[r2SCAN] MnPt14Ta in P4/mmm: partial DOS of Ta 5d states at E_F per eV and Ta atom = 0.44, partial DOS of Mn 3d states at E_F per eV and Mn atom = 0.30, partial DOS of Pt 5d states at E_F per eV and Pt atom = 1.06
[r2SCAN+rVV10] CsHgLaTe3 in Cmcm: avg. Bader charge (Cs) = 0.78 e, avg. Bader charge (La) = 1.75 e, avg. Bader charge (Hg) = 0.02 e, avg. Bader charge (Te) = -0.85 e